Task: estimate the DFT (r2SCAN) result for CdZnTe2 [C2/m].
Answer: net magnetization 0.0 μB/atom

Q: What does DFT (r2SCAN) give for C2TaTm [R-3m, rhombohedral] (remark: 4f moments left out)?
A: The net magnetization is 0.0 μB/atom.